We ran time-dependent r2SCAN on rocksalt SrS and found that its energy of the dominant peak in the electron energy-loss spectrum from time-dependent DFT is 13.2 eV.

When Mo3Mn3B8 (space group No. 25) is calculated with r²SCAN (remark: the magnetic order is undecided), the maximum atomic magnetic moment μ_max is 2.48 Bohr magnetons, the saturation magnetisation μ_0M_s is 0.00 T, the absolute DOS spin polarization at EF is 0.00 % and the energy advantage of parallel spin alignment over the best alternative arrangement is -1 meV per magnetic atom.

We ran derived from AMSET without the carriers' screening of phonons (r2SCAN's bands fitted to HSE06's, with spin-orbit coupling), and from the phonons' Boltzmann equation (r2SCAN+rVV10) on ZrGeO3 (space group R-3) and found that its dimensionless figure of merit at 900 K, optimized over hole concentration, with the phonon thermal conductivity scaled from 300 K is 0.089.

When UCoNi (space group No. 74) is calculated with r²SCAN, the net magnetization is 0.00 μB per atom.

We ran revTPSS on breithauptite (NiSb) (space group No. 194) and found that its net magnetization is 0.00 μB per atom.

When NiV3S6 (space group No. 2) is calculated with r²SCAN, the G is 31 GPa and the Young's modulus E is 81 GPa.

When CsHf2Te6 (space group No. 71) is calculated with r2SCAN+rVV10, the ΔEf is -0.89 eV atom⁻¹.

When Sc3InS6 (space group R3) is calculated with AMSET without the carriers' screening of phonons (r2SCAN's bands fitted to HSE06's, with spin-orbit coupling), the POP share of the total electron scattering rate at 600 K (pure crystal) is 99 %, the AMSET n-type PF_best/PF_worst at 600 K and the optimal doping for the best axis is 2.7, the AMSET power factor at 600 K and optimal electron doping along the most favourable axis is 11.5 μW/(cm K²), the n-type electrical conductivity from AMSET at a carrier density of 10¹⁹ cm⁻³ and T = 600 K is 9 S/cm and the μe (n = 10¹⁹ cm⁻³, 600 K, AMSET) is 6 cm² V⁻¹ s⁻¹.

We ran r²SCAN on Sr2Pd4In3 (space group Cmce) and found that its ρ(300 K) is 34.0 μΩ·cm.

We ran r2SCAN+U on Ba4Mo3O10 (space group No. 139) and found that its net magnetization is 0.00 μB per atom.

We ran r²SCAN on the (011) surface of AgZnGaTe3 (space group C2221) and found that its specific surface energy is 0.29 J/m^2.

We ran r2SCAN+rVV10 on NbSe5 (space group No. 63) and found that its ΔEf is -0.48 eV atom⁻¹.